DFT results

formula & case & functional & result \\
\hline
transition state for the gas-phase protolysis reaction MoI₄ + N₂H₄ → Mo(NH₂NH)I₃ + HI & triplet pathway & ωB97X-D3(BJ) & r(Mo–I) for the bond being broken 4.50 Å; Mayer bond order of the breaking Mo–I bond 0.04; r(H–N) for the bond being broken 1.38 Å; Mayer bond order of the breaking H–N bond 0.28; r_Mo–N (forming bond) 2.00 Å; Mayer bond order of the developing molybdenum–nitrogen bond 1.28 \\
gas-phase reaction between MoI₄ and SiCl₂ yielding the insertion product Mo(SiCl₂I)I₃ & - & ωB97X-D3(BJ) & length of the reacting Mo–I bond in the first reactant 2.53 Å; Mayer bond order of the first reactant's reacting molybdenum–iodine bond 1.28; Hirshfeld atomic charge on molybdenum in reactant 1 0.34 e \\